First-principles data

LAK run on VPt3Se8 (P-3m1), +2% uniaxial strain along [1-100] finished: net spin moment = 0.15 μB/atom
DFT (PBEsol) run on HfZrVN3 (Imm2), -1% (001) biaxial strain finished: net spin moment = 0.17 μB/atom
DFT (PBE) run on Sr2ZrVS6 (P-3m1) finished: net spin moment = 0.06 μB/atom
r2SCAN meta-GGA run on Be2MnV2O6 (Pnnm) finished: net spin moment = 0.82 μB/atom
r2SCAN meta-GGA run on Mn3TlO4 (Fm-3m) finished: net spin moment = 1.50 μB/atom
r2SCAN meta-GGA run on RePdAgIn (F-43m) finished: net spin moment = 0.65 μB/atom
r2SCAN meta-GGA run on CoPd (P-6m2), -0.75% uniaxial strain along [0001] finished: net spin moment = 1.15 μB/atom [measured: unstrained CoPd (phase not stated): saturation moment per atom = 1.16 μB]
DFT (PBE) run on CoCu3 (Pmmm), +1% (001) biaxial strain finished: net spin moment = 0.40 μB/atom
r2SCAN meta-GGA run on CdNiSe2 (R3m), -0.8% biaxial strain in the (0001) plane finished: net spin moment = 0.40 μB/atom
DFT (PBEsol) run on HfTi2VO8 (Cmm2) finished: net spin moment = 0.08 μB/atom
DFT (PBE) run on CdCr2Se4 (Fd-3m), on the lattice of ZnCr2Se4 finished: net spin moment = 0.86 μB/atom [measured: unstrained CdCr2Se4 (spinel, Fd-3m): saturation moment per atom = 0.803 μB]
DFT (PBE) run on Mn3IrGe (P212121) finished: net spin moment = 0.00 μB/atom